First-principles data

an unsupported (100) nanosheet of 7 cation layers taken from cubic rock-salt MgO (Fm-3m) (3×3 cell with bare faces: 1 Ba substituted for Mg, 79 Å² cell, dopant layer = outermost cation layer) was studied in r2SCAN+rVV10 (remark: this method missed its lab check), where its segregation energy from the film's middle (negative if favorable) equals -5.697 eV per Ba.